monoclinic ZrO2 (P21/c), N on O's site next to a vacancy of O, charge +1, on the O site with 3 Zr at 2.05 to 2.16 Å and the O site with 4 Zr at 2.15 to 2.27 Å, atom: O with 4 Zr at 2.04 to 2.32 Å, 4.1 Å from the defect by r2SCAN ΔSCF (remark: such values missed their lab check) -> ΔEB(O 1s) relative to the same site in the perfect lattice 0.51 eV, O 1s binding energy minus its site-averaged value in the defect-free lattice 0.73 eV, O 1s BE shift due to initial-state effects, relative to the same lattice site in the pristine bulk 0.50 eV, core-hole screening component of the oxygen 1s XPS chemical shift vs. the same crystallographic site in the defect-free crystal 0.01 eV
SiO₂/Si(110), O atom (bonded to 2 Si at 1.63 to 1.64 Å with an angle of 125°; 2.5 Å from the defect's centre; 1.1 Å into the amorphous SiO2 from the interface) at interstitial H (charge +1; 1.4 Å into the Si from the interface) in a stack by r2SCAN ΔSCF on HSE06 geometries (remark: atoms' shifts narrowly missed their lab check; one small model of the interface) -> XPS binding-energy shift of O 1s from the same atom's defect-free value 0.68 eV
Si0.5Ge0.5(100), with OH on each dimer's Si and H on its Ge, on alternate sides of the row, O atom (bonded to 2 Si of the surface; accepting an H bond from O) of reacted H2O2 (split into O (on Si), OH (on Si) and H2O (with OH from the slab, with no bond to the surface)), coverage 0.82 per nm² by r2SCAN ΔSCF on r2SCAN+rVV10 geometries (remark: not checked against measurements; one random arrangement of the alloy; other products may be lower) -> O 1s BE shift (ref. O bound to H and O in H₂O₂ gas) -5.03 eV, initial-state part of the O 1s shift (relative to O bonded to H and O in gaseous H2O2) -1.37 eV, final-state (screening) part of the O 1s shift (relative to O bonded to H and O in gaseous H2O2) -3.66 eV
amorphous In-Ga-Zn oxide (In:Ga:Zn = 1:1:2), O atom (neighbours Zn at 1.95 Å (which has 4 O), Zn at 2.02 Å (4 O), In at 2.10 Å (6 O), In at 2.19 Å (4 O); 3.03 Å from the defect) at interstitial H (charge -1; as H on metal; nearest metals Zn at 1.7 Å, In at 1.9 Å, Zn at 2.7 Å, Ga at 2.9 Å and Zn at 3.4 Å) by r2SCAN ΔSCF (remark: not checked against measurements; a learned potential made the glass; usually not the lowest form at this charge; includes a lasting rearrangement of the glass; without the cell's charged background, about 0.2 eV higher per unit of positive charge) -> O 1s BE shift vs. mean O BE of the defect-free film -0.32 eV